Compound	Symmetry	System	Functional	Remark	Average electron effective mass [mₑ]
SbPO4	P2_1/m	2D slab, 2 layers thick	PBE+D3(BJ)	doubtful	6.13
InBr3	C2/m	sheet, 2 layers	r2SCAN+D3(BJ)	-	0.53